First-principles data

We ran DFT-PBEsol on Zr2AgS4 (Fd-3m, no. 227) and found that its N(E) within ~0.4 eV of EF is 0.391 states/eV per atom.
When phosphorus-site arsenic (site 1 of 2) in La4SbP2Se (P2/m, no. 10) (1 in 8) is calculated with DFT-HSE06, the substitutional energy is 0.0 eV.
When a (110) film of YZrZn2 (about 7 Å thick (on the ordered crystal's own axes), with La for the outermost Y) is calculated with vdW-DF3-opt1, the N(E) within ~0.2 eV of EF is 1.101 states/eV per atom.
When the (100) surface of SrRu2Ge2 (I4/mmm) (8.6 Å film) is calculated with TASK, the N(E) within ~0.2 eV of EF is 0.342 states/eV per atom.
When a (110) film of Sc4RhGa3 (about 9 Å thick, with Sn for the outermost Ga) is calculated with DFT-HSE06, the N(E) within ~0.2 eV of EF is 0.619 states/eV per atom.
We ran r2SCAN+D4 on CdSiAsP (I212121, no. 24) and found that its electron effective mass is 0.29 m_0.
We ran HSE06+D3 on In4Se3S (P2/m, no. 10) and found that its unit cell dimension a is 6.905 Å, its unit-cell parameter b is 3.989 Å, its cell parameter along the c axis is 17.12 Å, its density is 5.129 g cm⁻³, its average nearest-neighbor distance ⟨dNN⟩ is 2.594 Å and its β (conventional cell) is 90.27 °.
When the (100) face of CaTl2I4 (C2/m, no. 12) (13.0 Å film) is calculated with DFT-r2SCAN (remark: doubtful: the cells may differ in a second way, such as a distortion that only some of them made, so their differences needn't come from the stated change), the theoretical energy band gap is 3.2 eV.
We ran DFT-r2SCAN on the (110) face of Ta5Nb3 (P4/mmm, no. 123) (4.6 Å film) and found that its average nearest-neighbor distance ⟨dNN⟩ is 2.680 Å, its z_max − z_min of the slab's atomic positions is 2.383 Å and its smallest interatomic separation is 2.661 Å.
When the (110) surface of CoNi2Cu (P4/mmm) (7.0 Å film) is calculated with DFT-r2SCAN, the N(E) within ~0.2 eV of EF is 0.795 states/eV per atom, the spin polarisation near the Fermi level is -68.46 % and the maximum local spin moment is 2.132 μB.
We ran MACE-MPA-0 (machine-learned potential) on hexagonal moly disilicide and found that its formation energy from the elements is -0.5 eV atom⁻¹. Experiment gives MoSi2 (tetragonal, I4/mmm) a formation enthalpy of -131.5 kJ/mol, or -0.4543 eV/atom.
When Ba2H3Br (P-3m1) is calculated with DD-RSH-CAM, the theoretical widest band gap in the vicinity of the Fermi level is 3.948 eV and the theoretical energy of the lowest unoccupied state relative to the highest occupied state is 3.948 eV.
We ran HSE06+D3(BJ) on Au2ClF3 (C2) and found that its average volume per atom is 18 A^3/atom.
When the (100) face of Ag2H2F5 (Immm, no. 71) (7.1 Å film) is calculated with DFT-HSE06, the theoretical energy band gap is 1.2 eV.
When the (110) surface of Pd2NiTe4 (C2/m) (7.6 Å film) is calculated with BLYP, the N(E) within ~0.2 eV of EF is 0.485 states/eV per atom.
We ran BEEF-vdW on the (11-20) face of PdPt2NiGe2 (P3m1, no. 156) (8.0 Å film) and found that its workfunction is 5.0 eV.